With r²SCAN on HSE06 geometries, we obtain for a vanadium substitutional on Al in AlN (charge 0, spin 1, about C3v symmetry, nucleus: Al with 4 N at 1.88 to 1.90 Å, 3.12 Å from the atom with the most spin, mean of 3 alike) (remark: the isotropic part lacks core polarization) an isotropic component of the aluminum-27 hyperfine interaction of 4.55 MHz and a ²⁷Al anisotropic hyperfine constant b (A∥ = a + 2b) of 0.57 MHz.

With r²SCAN on HSE06 geometries, we obtain for a Cr substitutional on Al in alpha-Al2O3 (#167) (charge +1, spin 1, about C1 symmetry, nucleus: Al with 6 O at 1.83 to 2.02 Å, 2.83 Å from the atom with the most spin) (remark: the isotropic part lacks core polarization) an isotropic component of the aluminum-27 hyperfine interaction of 3.64 MHz and a ²⁷Al anisotropic hyperfine constant b (A∥ = a + 2b) of 0.91 MHz.